Q: What does r2SCAN with a full core hole give for a random O atom in In-Ga-Zn oxide (amorphous, 4:1:1 metal atomic ratio) (pristine structure) (remark: such values missed their lab check; a learned potential made the glass)?
A: The centroid of the O K-edge absorption (over 528 to 548 eV, with 1 eV broadening, calibrated to ZnO's measured peak, mean over 56 sites) is 538.33 eV, the centroid of the O K-edge absorption (over 528 to 548 eV, with 1 eV broadening, calibrated to ZnO's measured peak, lowest of 56 sites) is 537.66 eV, the centroid of the O K-edge absorption (over 528 to 548 eV, with 1 eV broadening, calibrated to ZnO's measured peak, highest of 56 sites) is 539.00 eV, the scatter (1σ) of the centroid of the O K-edge absorption (over 56 sites) is 0.30 eV and the centroid of the O K-edge absorption (over 528 to 548 eV, with 1 eV broadening, calibrated to ZnO's measured peak, mean over the 9 sites where it's bonded to 2 In and 1 Ga) is 538.38 eV.

Task: estimate the r2SCAN with half a core hole result for a random O atom in amorphous indium-zinc oxide (2:1 In:Zn) (pristine structure) (remark: such values missed their lab check; a learned potential made the glass).
Answer: centroid of the O K-edge absorption (over 528 to 548 eV, with 1 eV broadening, calibrated to ZnO's measured peak, highest of 64 sites) 539.22 eV, scatter (1σ) of the centroid of the O K-edge absorption (over 64 sites) 0.26 eV, centroid of the O K-edge absorption (over 528 to 548 eV, with 1 eV broadening, calibrated to ZnO's measured peak, mean over the 4 sites where it's bonded to 2 In and 1 Zn) 538.54 eV, centroid of the O K-edge absorption (over 528 to 548 eV, with 1 eV broadening, calibrated to ZnO's measured peak, mean over the 9 sites where it's bonded to 2 In and 2 Zn) 538.60 eV, centroid of the O K-edge absorption (over 528 to 548 eV, with 1 eV broadening, calibrated to ZnO's measured peak, mean over the 10 sites where it's bonded to 3 In) 538.33 eV and centroid of the O K-edge absorption (over 528 to 548 eV, with 1 eV broadening, calibrated to ZnO's measured peak, mean over the 26 sites where it's bonded to 3 In and 1 Zn) 538.39 eV

Q: What does r2SCAN with half a core hole give for the O atom (of those within 4 Å) whose 1s level changes most at an O vacancy (charge +2) in In-Ga-Zn oxide (amorphous, 2:1:3 metal atomic ratio) (remark: such values missed their lab check; a learned potential made the glass; some sites include a lasting rearrangement of the glass)?
A: The centroid of the O K-edge absorption (over 528 to 548 eV, with 1 eV broadening, calibrated to ZnO's measured peak, mean over the 5 sites where it's bonded to 1 In, 1 Ga and 2 Zn) is 538.84 eV, the centroid of the O K-edge absorption (over 528 to 548 eV, with 1 eV broadening, calibrated to ZnO's measured peak, mean over the 7 sites where it's bonded to 1 In and 3 Zn) is 538.56 eV, the shift of the onset of the O K-edge absorption (relative to the same atom without the defect, mean over 30 sites) is -0.19 eV, the shift of the onset of the O K-edge absorption (relative to the same atom without the defect, lowest of 30 sites) is -1.06 eV, the shift of the onset of the O K-edge absorption (relative to the same atom without the defect, highest of 30 sites) is 0.49 eV and the scatter (1σ) of the shift of the onset of the O K-edge absorption (over 30 sites) is 0.36 eV.

Task: estimate the r2SCAN with half a core hole result for a hydroxyl's O at interstitial H (charge +1) in In-Ga-Zn oxide (amorphous, 4:2:3 metal atomic ratio) (remark: such values missed their lab check; a learned potential made the glass; some sites aren't minima in HSE06; some sites include a lasting rearrangement of the glass).
Answer: centroid of the O K-edge absorption (over 528 to 548 eV, with 1 eV broadening, calibrated to ZnO's measured peak, mean over the 4 sites where it's bonded to 3 In) 539.79 eV, shift of the onset of the O K-edge absorption (relative to the same atom without the defect, mean over 24 sites) 1.97 eV, shift of the onset of the O K-edge absorption (relative to the same atom without the defect, lowest of 24 sites) 1.03 eV, shift of the onset of the O K-edge absorption (relative to the same atom without the defect, highest of 24 sites) 2.58 eV and scatter (1σ) of the shift of the onset of the O K-edge absorption (over 24 sites) 0.43 eV

Task: estimate the r2SCAN with a full core hole result for a random O atom in amorphous In-Ga-Zn oxide (In:Ga:Zn = 1:2:1) (defect-free) (remark: such values missed their lab check; a learned potential made the glass).
Answer: centroid of the O K-edge absorption (over 528 to 548 eV, with 1 eV broadening, calibrated to ZnO's measured peak, mean over the 7 sites where it's bonded to 2 In and 1 Ga) 538.54 eV, centroid of the O K-edge absorption (over 528 to 548 eV, with 1 eV broadening, calibrated to ZnO's measured peak, mean over the 6 sites where it's bonded to 2 In, 1 Ga and 1 Zn) 538.60 eV, centroid of the O K-edge absorption (over 528 to 548 eV, with 1 eV broadening, calibrated to ZnO's measured peak, mean over the 14 sites where it's bonded to 1 In and 2 Ga) 538.63 eV, centroid of the O K-edge absorption (over 528 to 548 eV, with 1 eV broadening, calibrated to ZnO's measured peak, mean over the 4 sites where it's bonded to 1 In, 2 Ga and 1 Zn) 538.84 eV, centroid of the O K-edge absorption (over 528 to 548 eV, with 1 eV broadening, calibrated to ZnO's measured peak, mean over the 8 sites where it's bonded to 1 In, 1 Ga and 1 Zn) 538.47 eV and centroid of the O K-edge absorption (over 528 to 548 eV, with 1 eV broadening, calibrated to ZnO's measured peak, mean over the 4 sites where it's bonded to 1 In, 1 Ga and 2 Zn) 538.48 eV